Computed values

Compound	Symmetry	Theory	Result
Ca3Sn	Pm-3m	r2SCAN meta-GGA	enthalpy of formation -0.5 eV per atom
Cu2MoSe4	I-42m	r²SCAN+rVV10	ρ 5.51 g cm⁻³; decomposition energy (negative if stable) 37 meV/atom; cohesive energy per atom 3.98 eV per atom
Y3Rh7P4	C2/m	r2SCAN meta-GGA	total magnetic moment per atom 0.0 μB per atom
Ag2GeTe2S	Cmc2_1	HSE06 hybrid DFT	calculated E_g 0.7 eV